Calculated properties

ZnGa2Se4 in Fd-3m | GAM | volume 24.0 Å3/atom
Co3NiSe8 in C2/m | rVV10 | formation enthalpy -0.27 eV per atom
MoRh4Pt4 in I4/mmm, (110) surface, 11.5 Å film | r2SCAN+D3(BJ) | vacuum work function 5.13 eV
ReMg₁₅P₈N₂₄ in P1 | PBEsol | max. atomic spin moment ms 1.361 Bohr magnetons